Calculated properties

formula; symmetry; system; method; remark; result
wurtzite ZnS with Ca on 16.7% of the cation sites; -; stress-free, one quasi-random Zn40Ca8S48 cell, single domain; DFT (PBEsol); "not checked against measurements; functionals disagree widely"; d33,f of a substrate-clamped film along the c axis 8.76 pm/V
a Ge dangling bond (backed by two Ge and one O) near the interface of HfO2 on Ge(001); -; 0.3 Å into the Ge from interface 2, the lower (001) face of Ge against HfO2; hybrid DFT (HSE06); "one site in one model; this method failed its lab check on Si and SiC"; Fermi energy relative to the Ge VBM at which charge states 0 and -1 are equally stable 0.03 eV
amorphous InGaZnO₄ with a low mass density of 5.53 g cm⁻³; -; "Ga atom (neighbours O at 1.76, 1.77 and 1.80 Å; nearest metal Ga at 2.94 Å; 2.39 Å from the defect) at an O vacancy (charge +2; the missing O was bonded to 1 In, 1 Ga and 2 Zn; nearest metals Ga at 2.4 Å, In at 2.5 Å, Zn at 2.5 Å, Zn at 2.8 Å and Ga at 3.2 Å)"; DFT (r2SCAN); "such values missed their lab check; a learned potential made the glass"; "⁷¹Ga C_Q 63.4 MHz; asymmetry parameter η of the electric field gradient tensor 0.20"
amorphous InGaZnO_x (In/Ga/Zn molar ratio 3/1/2); -; "Ga atom (bonded to 4 O; to 5 O without the defect; 2.81 Å from the defect) at interstitial H (charge +1; as a hydroxyl; nearest metals In at 2.6 Å, In at 2.6 Å, In at 2.7 Å, Ga at 2.8 Å and Ga at 2.9 Å)"; DFT (r2SCAN); "not checked against measurements; a learned potential made the glass; without the cell's charged background, about 0.2 eV higher per unit of positive charge; with the core hole its sign may differ"; "ΔE_B(Ga 1s, initial state) with respect to the pristine-film Ga average 0.41 eV; Ga 1s binding energy shift without final-state effects, relative to the same atom in the absence of the defect 0.01 eV"
wurtzite Al₀.₇₅Sc₀.₂₅N alloyed with Lu at 12.5% of the cation sites; -; unstressed, disorder represented by a single Al₃₀Sc₁₂Lu₆N₄₈ quasirandom cell; r²SCAN+rVV10; -; "mean Z*_⊥(Al), perpendicular to c 2.64 e; mean Z*_33 of Al (3 ∥ c) 2.77 e; mean Z*_⊥(Lu), perpendicular to c 2.83 e; mean Z*_33 of Lu (3 ∥ c) 3.18 e; mean Z*_⊥(Sc), perpendicular to c 3.02 e; mean Z*_33 of Sc (3 ∥ c) 3.31 e"
bare Ru(0001) slab; -; "reaction [C7H5O]* + Ru(EtCp)2 → EtCp* + [C7H5O]Ru(EtCp)* (Ru(EtCp)2 = bis(ethylcyclopentadienyl)ruthenium) at a full inhibitor layer of benzaldehyde (bound by benzaldehyde → C7H5O* + ½ H2; 2.5 per nm²), less one molecule per cell,, 1.57 nm² periodic slab model"; r²SCAN+rVV10; -; Bader net atomic charge of the reacting O at the saddle point -1.20 e
amorphous In-Zn mixed oxide with a molar In-to-Zn ratio of 1:1; -; "O atom (neighbours Zn at 1.96 Å (which has 4 O), In at 2.08 Å (6 O), In at 2.17 Å (5 O), Zn at 2.31 Å (5 O); 2.68 Å from the defect) at an O vacancy (charge 0; the missing O was bonded to 2 In and 1 Zn; nearest metals In at 1.7 Å, Zn at 1.7 Å, In at 1.8 Å, Zn at 3.4 Å and Zn at 3.5 Å)"; r²SCAN with half a core hole; "such values missed their lab check; a learned potential made the glass"; "O K-edge onset energy relative to that of the same atom in the defect-free cell -0.42 eV; O K-edge absorption centroid shift relative to the same atom without the defect -0.14 eV"
amorphous InGaZnO_x (In/Ga/Zn molar ratio 2/2/1); -; "Zn atom (neighbours O at 1.93, 1.96, 1.99 and 2.08 Å; nearest metal Ga at 2.87 Å; 2.43 Å from the defect) at interstitial H (charge +1; as a hydroxyl; nearest metals Zn at 2.4 Å, In at 2.6 Å, In at 2.7 Å, Zn at 2.8 Å and Ga at 2.9 Å)"; r²SCAN ΔSCF; "not checked against measurements; a learned potential made the glass; without the cell's charged background, about 0.2 eV higher per unit of positive charge"; Zn 2p chemical shift in binding energy, referenced to the average of all Zn sites in the defect-free film 0.21 eV
Ru/o-Hf₀.₅Zr₀.₅O₂/Ru stack in short circuit ((111)-oriented Pca2_1 film, (0001)-oriented metal); -; 6 cation planes thick, ordered alloy, hcp Ru strained to fit the film, abrupt single-domain model, polarization counted from cubic fluorite, with 1 O removed for each outermost cation at its top interface, polarized away from the top interface, at the interface that the polarization points away from; r²SCAN+rVV10; not checked against measurements; "number of contacts per unit area between film Zr and electrode Ru atoms 19.9 per nm²; min. contact length (film Zr to electrode Ru) 2.63 Å; mean interfacial bond length between film Zr and electrode Ru 3.16 Å"
antiparallel bilayer of MoSe2 in AbA CbC stacking; -; bottom-up stacking notation, uppercase anions; DFT (LDA); not checked against measurements; "energy difference ΔE with respect to the AbA BaB stacking order 34.48 meV per unit cell; interlayer distance between facing atomic planes 3.178 Å; frequency of the shearing vibration between rigid layers 12.3 cm-1; out-of-plane rigid-layer mode frequency 25.2 cm-1"
Mo(CO)6 adsorbed on dried amorphous SiO2, with strained, exposed Si and 1.4 free OH per nm²; -; coverage 0.69 per nm², intact; RPA@PBEsol//r²SCAN+rVV10; "not checked against measurements; one small patch, and a learned potential made the glass; the surface is metastable, as it has a lower form"; adsorption energy, defined as E(adsorbate/surface) − E(surface) − E(free adsorbate) -0.47 eV
palladium indium selenide (Pd₅InSe); P4/mmm, #123; r2SCAN-optimized geometry; r²SCAN + Boltzmann transport with a constant mean free path; this method missed its lab check; "ordinary Hall effect (OHE) coefficient in a weak a-axis magnetic field at 295 K (negative for electrons) -5.61 ×10⁻¹⁰ m³/C; low-field ordinary Hall coefficient R_H at 295 K for B ∥ c -4.33 ×10⁻¹⁰ m³/C; orientationally averaged weak-field ordinary Hall coefficient at 295 K -5.19 ×10⁻¹⁰ m³/C"